crystal	case	functional	minimum Mn-Ni internuclear distance [angstrom]	minimum Mn-Al internuclear distance [angstrom]	Bader charge of the Mn solute [e]	expansion normal to the boundary relative to the clean boundary [angstrom]	magnetic moment at the Mn solute site [μ_B]
Mn_Al at the Σ7 (321)[-111] STGB in CsCl-type NiAl	number of solute atoms per unit GB area = 3.26 nm⁻²	r2SCAN meta-GGA	2.47	2.67	0.63	0.01	3.82